Simulation summary

crystal, case, method, remark, C_Q (e²qQ/h) of ¹⁷O [MHz], asymmetry ηQ of the quadrupole coupling tensor
amorphous InGaZnO4 (a-InGaZnO4), "O atom (bonded to 4 Zn at 1.96 to 2.00 Å), defect-free, melt-quenched sample 8", r2SCAN meta-GGA, such values missed their lab check; a learned potential made the glass, 1.60, 0.72